Computed values

According to PBEsol, L12 NbCo3 (Pm-3m) has a V/N of 11.5 Å^3/atom.